Task: estimate the r²SCAN result for In1 Mg1 S4 Ti1 (Imma, #74).
Answer: mean atoms-in-molecules (AIM) basin volume for Mg 6.6 Å³, mean atoms-in-molecules (AIM) basin volume for In 14.9 Å³, mean atoms-in-molecules (AIM) basin volume for Ti 10.0 Å³ and mean atoms-in-molecules (AIM) basin volume for S 29.4 Å³